1. (01-12) Ga<sub>2</sub>NaAs<sub>2</sub> surface (R-3m): r2SCAN surface energy γ 0.33 J/m2
2. Co7Ge (Fm-3m), (110) surface: r2SCAN surface energy γ 2.32 J/m2
3. KAl2GeAs (P21/c), (100) surface: r2SCAN+rVV10 surface energy γ 0.53 J/m2
4. NaLiYScSeS3 (R3m), (0001) surface: r2SCAN (remark: may be polar) surface energy γ 1.16 J/m2